Computed values

Within harmonic transition-state theory on rev-vdW-DF2, the reaction Ru(EtCp)2* → Ru(EtCp)* + (EtCp)* on Ru(10-15) (remark: this method missed its lab check on barriers; an adsorbate's ring lies on the surface, and has nearly left its metal) is found to have a log10 of the rate constant of the forward reaction in s⁻¹ at 200 °C of 11.9, a log10 of the rate constant of the forward reaction in s⁻¹ at 300 °C of 12.0, a log10 of the rate constant of the forward reaction in s⁻¹ at 400 °C of 12.1 and a log10 of the reverse rate constant in s⁻¹ at 300 °C, per site at unit coverages of -7.3.

Within harmonic transition-state theory on rev-vdW-DF2, the reaction CH3CH2CH2* → CH3CHCH2* + H* on Rh(100) (remark: this method missed its lab check on barriers) is found to have a log10 of the rate constant of the forward reaction in s⁻¹ at 200 °C of 10.6, a log10 of the rate constant of the forward reaction in s⁻¹ at 300 °C of 11.0, a log10 of the rate constant of the forward reaction in s⁻¹ at 400 °C of 11.3 and a log10 of the reverse rate constant in s⁻¹ at 300 °C, per site at unit coverages of 5.9.

Within harmonic transition-state theory on rev-vdW-DF2, the reaction Ti(N(CH3)2)3(Cp)* → Ti(N(CH3)2)3* + (Cp)* on Si-terminated C54-TiSi2(111) precovered with 13.2 H per nm² (1.82 nm² cell) (remark: this method missed its lab check on clean surfaces' barriers; the surface itself rearranges; the layer rearranges into a lower form than its reference; counts from the reactant's rearranged layer; the top may be too high, as its layer is in a higher form than the reactant's; the search may have missed a lower arrangement of the layer; may include a further rebuilding of the surface; may be too fast, as any rise to the separated fragments isn't counted) is found to have a log10 of the rate constant of the forward reaction in s⁻¹ at 200 °C of -3.4, a log10 of the rate constant of the forward reaction in s⁻¹ at 300 °C of -0.5 and a log10 of the rate constant of the forward reaction in s⁻¹ at 400 °C of 1.5.

the reaction Si(CH3)3(OCH(CH2N(CH3)2)(CH3))* → Si(CH3)2(OCH(CH2N(CH3)2)(CH3))* + CH3* on Cu(111) was studied in harmonic transition-state theory on r²SCAN+rVV10//rev-vdW-DF2 (remark: the same calculation in rev-vdW-DF2 missed its lab check on barriers), where its log10 of the rate constant of the forward reaction in s⁻¹ at 200 °C equals -5.5, its log10 of the rate constant of the forward reaction in s⁻¹ at 300 °C equals -2.6, its log10 of the rate constant of the forward reaction in s⁻¹ at 400 °C equals -0.6, its log10 of the reverse rate constant in s⁻¹ at 300 °C, per site at unit coverages equals -1.6 and its log₁₀ of the surface reaction probability per collision from the gas phase at 300 °C equals -10.8.

the reaction cyclo[CCHCHCHCH]* → CHCHCHCHC* on Si-terminated HfSi(210) (axes b < c < a) was studied in harmonic transition-state theory on rev-vdW-DF2 (remark: this method missed its lab check on barriers; a much lower path may exist), where its log10 of the rate constant of the forward reaction in s⁻¹ at 200 °C equals -5.3, its log10 of the rate constant of the forward reaction in s⁻¹ at 300 °C equals -2.0, its log10 of the rate constant of the forward reaction in s⁻¹ at 400 °C equals 0.4 and its base-10 logarithm of the reverse reaction rate constant in s⁻¹ at 300 °C equals 0.0.

Within harmonic transition-state theory on r²SCAN+rVV10//rev-vdW-DF2, the reaction SiCl* → Cl* + Si* on Si-terminated tetragonal WSi2(112) precovered with 12.1 O per nm² (1.24 nm² of surface per periodic cell) (remark: the same calculation in rev-vdW-DF2 missed its lab check on clean surfaces' barriers; the surface itself rearranges; the layer rearranges into a higher form than its reference, and a lower one may exist; an adsorbed state may be short-lived; the barrier may be far too high, as the path may not begin at the reactant's lowest pose; the saddle has no imaginary mode on a rigid slab; may include a further rebuilding of the surface) is found to have a log10 of the rate constant of the forward reaction in s⁻¹ at 200 °C of 4.5, a log10 of the rate constant of the forward reaction in s⁻¹ at 300 °C of 5.9 and a log10 of the rate constant of the forward reaction in s⁻¹ at 400 °C of 6.9.

Within harmonic transition-state theory on RPBE//rev-vdW-DF2, the reaction MoH2(EtCp)2* + O* → MoH2(EtCp)* + cyclo[C(CH2CH3)(O)CHCHCHCH]* on Mo(110) (remark: an adsorbate's ring lies on the surface, and has nearly left its metal; the saddle is only one stage's, and another may be higher; the barrier may be too low, as DFT didn't follow the whole path; DFT didn't follow the whole path) is found to have a common logarithm of the rate constant of the forward reaction in s⁻¹ per site, at 200 °C and unit coverages of -9.5, a common logarithm of the rate constant of the forward reaction in s⁻¹ per site, at 300 °C and unit coverages of -5.7 and a common logarithm of the rate constant of the forward reaction in s⁻¹ per site, at 400 °C and unit coverages of -3.0.

Within harmonic transition-state theory on r²SCAN+rVV10//rev-vdW-DF2, the reaction Sc(Me-amd)3* → Sc(CH3NC(CH3)NCH2)(Me-amd)2* + H* on Al/Sc-terminated Al3Sc(111) precovered with 6.9 CH3 per nm² (2.03 nm² cell, Me-amd: N,N'-dimethylacetamidinate) (remark: the same calculation in rev-vdW-DF2 missed its lab check on clean surfaces' barriers; may be too fast, as any rise to the separated fragments isn't counted) is found to have a log10 of the rate constant of the forward reaction in s⁻¹ at 200 °C of -2.3, a log10 of the rate constant of the forward reaction in s⁻¹ at 300 °C of 0.4, a log10 of the rate constant of the forward reaction in s⁻¹ at 400 °C of 2.3 and a log10 of the reactive sticking coefficient at 300 °C, neglecting site blocking by the layer of -11.7.

Within harmonic transition-state theory on rev-vdW-DF2, the reaction CH2C(CH2)NH2* → CH2C(CH2)NH* + H* on Al-terminated NiAl(100) (remark: this method missed its lab check on barriers) is found to have a log10 of the rate constant of the forward reaction in s⁻¹ at 200 °C of 5.5, a log10 of the rate constant of the forward reaction in s⁻¹ at 300 °C of 6.8, a log10 of the rate constant of the forward reaction in s⁻¹ at 400 °C of 7.6 and a log10 of the reverse rate constant in s⁻¹ at 300 °C, per site at unit coverages of -3.6.

the reaction IrO(EtCp)* → IrO* + (EtCp)* on Ir(100) was studied in harmonic transition-state theory on r²SCAN+rVV10//rev-vdW-DF2 (remark: the same calculation in rev-vdW-DF2 missed its lab check on barriers; an adsorbate's ring lies on the surface, and has nearly left its metal), where its log10 of the rate constant of the forward reaction in s⁻¹ at 200 °C equals 9.0, its log10 of the rate constant of the forward reaction in s⁻¹ at 300 °C equals 9.9 and its log10 of the rate constant of the forward reaction in s⁻¹ at 400 °C equals 10.5.

Within harmonic transition-state theory on RPBE//rev-vdW-DF2, the bond-breaking step that turns adsorbed HfH(NH) into adsorbed Hf(NH) plus hydrogen adatom on Hf/N-terminated HfN(100) is found to have a log10 of the rate constant of the forward reaction in s⁻¹ at 200 °C of 2.6, a log10 of the rate constant of the forward reaction in s⁻¹ at 300 °C of 4.5, a log10 of the rate constant of the forward reaction in s⁻¹ at 400 °C of 5.8 and a log10 of the reverse rate constant in s⁻¹ at 300 °C, per site at unit coverages of 9.9.

Within harmonic transition-state theory on RPBE//rev-vdW-DF2, the reaction H2* + Cl* → HCl* + H* on Si-terminated TaSi2(10-12) precovered with 9.2 Cl per nm² (1.53 nm² of surface per periodic cell) (remark: the surface itself rearranges; the layer rearranges into a lower form than its reference; the layer rearranges into a higher form than its reference, and a lower one may exist; an adsorbed state may be short-lived; the layer has a lower arrangement that the search missed; may include a further rebuilding of the surface; the layer is metastable) is found to have a common logarithm of the rate constant of the forward reaction in s⁻¹ per site, at 200 °C and unit coverages of -5.1, a common logarithm of the rate constant of the forward reaction in s⁻¹ per site, at 300 °C and unit coverages of -2.6 and a common logarithm of the rate constant of the forward reaction in s⁻¹ per site, at 400 °C and unit coverages of -0.8.

dissociation of adsorbed AlHCl into AlCl* and H* on Al-terminated ZrAl<sub>3</sub>(110) (D0₂₃ structure) was studied in harmonic transition-state theory on r²SCAN+rVV10//rev-vdW-DF2 (remark: the same calculation in rev-vdW-DF2 missed its lab check on barriers), where its log10 of the rate constant of the forward reaction in s⁻¹ at 200 °C equals 10.5, its log10 of the rate constant of the forward reaction in s⁻¹ at 300 °C equals 11.0, its log10 of the rate constant of the forward reaction in s⁻¹ at 400 °C equals 11.4 and its log10 of the reverse rate constant in s⁻¹ at 300 °C, per site at unit coverages equals 11.1.

the reaction Co(cyclo[C(CHCH3)CHCHCHCH])* → Co* + cyclo[C(CHCH3)CHCHCHCH]* on Co/Si-terminated CoSi2(110) was studied in harmonic transition-state theory on optB88-vdW//rev-vdW-DF2 (remark: the same calculation in rev-vdW-DF2 missed its lab check on barriers; the surface itself rearranges), where its log10 of the rate constant of the forward reaction in s⁻¹ at 200 °C equals 7.4, its log10 of the rate constant of the forward reaction in s⁻¹ at 300 °C equals 8.7 and its log10 of the rate constant of the forward reaction in s⁻¹ at 400 °C equals 9.6.

adsorbed CH<sub>3</sub>N(CH<sub>2</sub>)CH<sub>3</sub> → adsorbed CH<sub>3</sub>N(CH)CH<sub>3</sub> + adsorbed H on θ-CuAl<sub>2</sub>(101) with Al/Cu termination was studied in harmonic transition-state theory on RPBE//rev-vdW-DF2, where its log10 of the rate constant of the forward reaction in s⁻¹ at 200 °C equals 5.9, its log10 of the rate constant of the forward reaction in s⁻¹ at 300 °C equals 7.5, its log10 of the rate constant of the forward reaction in s⁻¹ at 400 °C equals 8.6 and its log10 of the reverse rate constant in s⁻¹ at 300 °C, per site at unit coverages equals 12.0.

Within harmonic transition-state theory on rev-vdW-DF2, the reaction Ta(CH3O)4(NH2)* → Ta(CH3O)4(NH)* + H* on N-terminated ε-TaN(10-11) (remark: this method missed its lab check on barriers; a bond is so stretched that an adsorbate may be little more than its pieces) is found to have a log10 of the rate constant of the forward reaction in s⁻¹ at 200 °C of 3.0, a log10 of the rate constant of the forward reaction in s⁻¹ at 300 °C of 4.9 and a log10 of the rate constant of the forward reaction in s⁻¹ at 400 °C of 6.2.